{"formula": "SrCaPbTiO₆", "sg": "I4̄", "case": "-2.25% biaxial strain in the (001) plane, other dimensions held", "xc": "r²SCAN", "theoretical smallest direct gap [eV]": 2.448}